Within ensemble Monte Carlo (on r2SCAN's valleys corrected by HSE06), CuCd3AlTe5 (#1) (bands: hse06, direction: fastest, kelvin: 300, field: 100, length: 50) is found to have a maximum drift velocity of electrons of 1.41 10⁷ cm/s, a field at which electrons reach 90% of their maximum velocity of 9.9 kV/cm, a field at the electrons' peak velocity of 13 kV/cm, a fall of the electrons' velocity between the field of its maximum and twice that field of 32 %, a drift velocity of electrons at 100 kV/cm of 0.50 10⁷ cm/s and a mean energy of electrons at 100 kV/cm of 0.862 eV. TlFeO2 (#160) (double counting: following, bands: pbesol, kelvin: 600, wavelength: 633) was studied in PBEsol+DMFT at 600 K with no U on the anions (remark: as a metal, which may be false), where its gap of the paramagnet in DMFT's optics equals 0.0 eV, its reflectance at 633 nm by DMFT equals 32 %, its absorption coefficient at 633 nm by DMFT equals 32.6 per μm, its weight of the conductivity under 0.5 eV by DMFT, as a share of the bands' equals 29 %, its solar absorptance of a metal's flat surface by DMFT equals 64 % and its daylight transmittance of a metal's 10 nm film by DMFT equals 56 %.